{"formula": "N-doped amorphous In-Ga-O (one N_O, In:Ga = 1:2)", "case": "O site originally coordinated by three Ga atoms at 1.86, 1.87 and 2.06 Å", "xc": "DFT (r2SCAN)", "remark": "a learned potential made the glass; not checked against measurements, and a related check on crystals missed; a single hole may be bound too weakly; one site in one model", "effective correlation energy U_eff [eV]": 0.45}
{"formula": "single N-for-O substitution in amorphous-phase Ga2O3", "case": "average over sites", "xc": "DD-PBE0", "remark": "a learned potential made the glass; not checked against measurements, and a related check on crystals missed; a single hole may be bound too weakly", "effective correlation energy U_eff [eV]": 0.15}
{"formula": "O interstitial in 1:4:1 (In:Ga:Zn) amorphous In-Ga-Zn oxide", "case": "at a site where it rests at charge 0 as a peroxide ion, with O bonded to Ga at 2.03 Å, Ga at 2.10 Å, and O bonded to Zn at 2.03 Å, In at 2.17 Å, In at 2.25 Å", "xc": "DFT (r2SCAN)", "remark": "a learned potential made the glass; not checked against measurements, and a related check on crystals missed; a single hole may be bound too weakly; one site in one model", "effective correlation energy U_eff [eV]": -0.31}
{"formula": "substitutional C on the Si site near the SiO2/4H-SiC(1-100) interface", "case": "on the 4H-SiC side, 5.5 Å from interface 1, site with 4 C nearest neighbors", "xc": "DFT (r2SCAN)", "remark": "one site in one model; the same calculation in HSE06 missed its lab check", "effective correlation energy U (negative for negative-U behavior), charge state 0 [eV]": 3.98}
{"formula": "N-doped amorphous Ga-Zn-O (one N_O, Ga:Zn = 5:1)", "case": "O site originally coordinated by three Ga atoms at 1.83, 1.86 and 1.93 Å", "xc": "hybrid DFT (HSE06)", "remark": "a learned potential made the glass; not checked against measurements, and a related check on crystals missed; a single hole may be bound too weakly; one site in one model; includes a lasting rearrangement of the glass", "effective correlation energy U_eff [eV]": 0.25}
{"formula": "O vacancy close to the interface between Al2O3 and the cation-terminated (001) surface of In0.5Ga0.5As", "case": "4.5 Å into the amorphous Al2O3 from interface 2, the lower cation-terminated (001) face of In0.5Ga0.5As against Al2O3, at a site bonded to 3 Al", "xc": "hybrid DFT (HSE06)", "remark": "one site in one model; a lower structure may be missing; this method missed its lab check", "effective correlation energy U (negative for negative-U behavior), charge state +1 [eV]": -0.03}
{"formula": "substitutional N at the O site in a-InGaZnO with In:Ga:Zn = 2:2:1", "case": "where the host O had bonds of 1.83 Å to Ga, 1.99 Å to Zn and 2.18 Å to In", "xc": "DD-PBE0", "remark": "a learned potential made the glass; not checked against measurements, and a related check on crystals missed; a single hole may be bound too weakly; one site in one model", "effective correlation energy U_eff [eV]": 0.15}
{"formula": "interstitial O in amorphous InGaZnO4", "case": "at a site where it rests at charge 0 as a peroxide ion, with O bonded to Ga at 1.85 Å, In at 2.28 Å, In at 2.29 Å, and O bonded to Zn at 1.96 Å, In at 2.22 Å", "xc": "DFT (r2SCAN)", "remark": "a learned potential made the glass; not checked against measurements, and a related check on crystals missed; a single hole may be bound too weakly; one site in one model", "effective correlation energy U_eff [eV]": -0.24}
{"formula": "oxygen vacancy near the interface of silicon (111) with SiO2", "case": "2-coordinated site (all Si) in amorphous SiO2, 2.5 Å away from interface 2", "xc": "HISS", "remark": "one site in one model; a lower state of another sort isn't counted; the same calculation in HSE06 missed its lab check", "effective correlation energy U (negative for negative-U behavior), charge state +1 [eV]": -3.43}
{"formula": "N-doped amorphous In-Ga-O (one N_O, In:Ga = 1:1)", "case": "3-fold O site, pre-defect distances 1.84/1.84 Å to Ga and 2.18 Å to In", "xc": "HSE06 (relaxed in HSE06)", "remark": "a learned potential made the glass; not checked against measurements, and a related check on crystals missed; one site in one model; includes a lasting rearrangement of the glass", "effective correlation energy U_eff [eV]": -0.04}
{"formula": "self-trapped holes (a peroxide at charge +2) in amorphous In-Ga-Zn oxide (In:Ga:Zn = 2:1:1)", "case": "on atoms within a few Å of an O site at the top of the valence band, originally bonded to Ga at 1.94 Å, Zn at 1.95 Å, In at 2.06 Å", "xc": "HSE06 (relaxed in HSE06)", "remark": "a learned potential made the glass; not checked against measurements, and a related check on crystals missed; one site in one model", "effective correlation energy U_eff [eV]": -0.82}
{"formula": "near-interface O vacancy in Al2O3/Al0.25Ga0.75N(0001)", "case": "1.7 Å inside the a-Al2O3 layer, measured from interface 2 with the N-face (000-1) of Al0.25Ga0.75N, site bonded to 3 Al atoms", "xc": "TASK", "remark": "one site in one model; the defect moves or rebonds away from this site; a lower structure may be missing; the same calculation in HSE06 missed its lab check", "effective correlation energy U (negative for negative-U behavior), charge state +1 [eV]": -1.61}
{"formula": "H interstitial at the SiO2/Si0.5Ge0.5(001) interface (Si0.5Ge0.5 strained to Si)", "case": "Si0.5Ge0.5, 2.1 Å from interface 1, bonding to Si: 2 at charge +1, 1 at charge -1", "xc": "TASK", "remark": "one site in one model; includes a wider rearrangement of the stack; its depth differs with its charge; the same calculation in HSE06 missed its lab check", "effective correlation energy U (negative for negative-U behavior), charge state 0 [eV]": -0.28}
{"formula": "peroxide center from intrinsic hole trapping (q = +2) in amorphous indium-gallium-zinc oxide with a metal atom ratio of 3:1:2", "case": "within a few Å of a VBM O site, initial bond lengths: O–Zn 1.96 Å, O–In 2.05 and 2.07 Å", "xc": "HSE06 (relaxed in HSE06)", "remark": "a learned potential made the glass; not checked against measurements, and a related check on crystals missed; one site in one model", "effective correlation energy U_eff [eV]": -0.41}
{"formula": "V_O near the interface of SiO2 on Si0.75Ge0.25(001), Si0.75Ge0.25 lattice-matched in plane to Si", "case": "2-coordinated site (all Si) in amorphous SiO2, 2.1 Å away from interface 2", "xc": "TASK", "remark": "one site in one model; the same calculation in HSE06 missed its lab check", "effective correlation energy U (negative for negative-U behavior), charge state +1 [eV]": -2.03}
{"formula": "O interstitial in an amorphous In-Zn mixed oxide (In:Zn = 5:1 by moles of metal)", "case": "at a site where it rests at charge 0 as a peroxide ion, with O bonded to In at 2.24 Å, In at 2.26 Å, In at 2.48 Å, and O bonded to Zn at 1.99 Å, In at 2.16 Å, In at 2.47 Å", "xc": "HSE06 (relaxed in HSE06)", "remark": "a learned potential made the glass; not checked against measurements, and a related check on crystals missed; one site in one model; a lower form of another sort isn't counted", "effective correlation energy U_eff [eV]": -0.81}
{"formula": "peroxide center from intrinsic hole trapping (q = +2) in amorphous indium-gallium-zinc oxide with a metal atom ratio of 3:1:1", "case": "within a few Å of a VBM O site, initial bond lengths: O–Zn 1.87 Å, O–Ga 1.92 Å, O–In 2.03 Å", "xc": "HISS", "remark": "a learned potential made the glass; not checked against measurements, and a related check on crystals missed; a single hole may be bound too weakly; one site in one model", "effective correlation energy U_eff [eV]": -0.26}
{"formula": "+2 charge state of a peroxide created by self-trapping of holes in a-In-Zn-O (In-to-Zn ratio of 1 to 3)", "case": "on atoms within a few Å of an O site at the top of the valence band, originally bonded to Zn at 1.96 Å, Zn at 2.03 Å, In at 2.17 Å, In at 2.18 Å", "xc": "HSE06 (relaxed in HSE06)", "remark": "a learned potential made the glass; not checked against measurements, and a related check on crystals missed; one site in one model; a lower form of another sort isn't counted", "effective correlation energy U_eff [eV]": -0.81}
{"formula": "vacant O site near the interface of (001)-oriented monoclinic HfO2 on amorphous SiO2", "case": "interface 2 + 5.9 Å into m-HfO2, 3 hafnium neighbours", "xc": "DFT (r2SCAN)", "remark": "one site in one model; the same calculation in HSE06 missed its lab check", "effective correlation energy U (negative for negative-U behavior), charge state +1 [eV]": 0.45, "effective correlation energy U (negative for negative-U behavior), charge state 0 [eV]": 1.09, "effective correlation energy U (negative for negative-U behavior), charge state -1 [eV]": 0.19}
{"formula": "O interstitial in 2:3:1 (In:Ga:Zn) amorphous In-Ga-Zn oxide", "case": "peroxide site, bond lengths at q = 0: O(1)–Ga 1.89 Å, O(1)–In 2.37 Å, O(2)–Ga 1.94 Å, O(2)–In 2.20 Å", "xc": "HSE06 (relaxed in HSE06)", "remark": "a learned potential made the glass; not checked against measurements, and a related check on crystals missed; one site in one model", "effective correlation energy U_eff [eV]": -0.81}
{"formula": "an O vacancy near the interface of SiO2 on GaN(1-100)", "case": "2.2 Å into the amorphous SiO2 from interface 2, at a site bonded to 2 Si", "xc": "hybrid DFT (HSE06)", "remark": "one site in one model; this method missed its lab check", "effective correlation energy U (negative for negative-U behavior), charge state +1 [eV]": -0.02}
{"formula": "interstitial O2 in amorphous InGaZnO_x (In:Ga:Zn = 5:1:6)", "case": "average over sites adjacent to voids", "xc": "DFT (r2SCAN)", "remark": "a learned potential made the glass; not checked against measurements, and a related check on crystals missed", "effective correlation energy U_eff [eV]": 0.33}
{"formula": "+2 charge state of a peroxide created by self-trapping of holes in a-In-Ga-O (In-to-Ga ratio of 1 to 5)", "case": "on atoms at most a few Å from an O site at the VB maximum, starting Ga–O bond distances 1.84/1.89/1.95 Å", "xc": "DFT (r2SCAN)", "remark": "a learned potential made the glass; not checked against measurements, and a related check on crystals missed; a single hole may be bound too weakly; one site in one model", "effective correlation energy U_eff [eV]": -0.33}
{"formula": "substitutional N at the O site in a-InGaZnO with In:Ga:Zn = 1:3:2", "case": "O site originally coordinated by Ga (1.89 Å) and three Zn (1.99, 1.99 and 2.00 Å)", "xc": "hybrid DFT (HSE06)", "remark": "a learned potential made the glass; not checked against measurements, and a related check on crystals missed; a single hole may be bound too weakly; one site in one model", "effective correlation energy U_eff [eV]": -0.57}